DFT results

| crystal | space group | system | functional | result |
|---|---|---|---|---|
| Ga6InP4Sb3 | Cm | ε_[010] = +1.5%, uniaxial | DFT (PBEsol) | absorption edge at α = 10 μm⁻¹ 1.614 eV; 589 nm reflectivity 43.99 %; refractive index n (λ = 589 nm) 4.537; optical constant k at λ = 589 nm 1.320; refractive index n (λ = 193 nm) 0.876; optical constant k at λ = 193 nm 2.462 |
| ordered Mg0.5Cd0.5Ni2Ga | Cmmm | - | r²SCAN+rVV10 | formation enthalpy -0.21 eV atom⁻¹ |
| InNi6Zn | P-6m2 | - | r2SCAN meta-GGA | magnetization M 0.30 μB/atom |
| O6SbYZr | P-31m | - | HSE06 hybrid DFT | calculated bandgap 3.64 eV |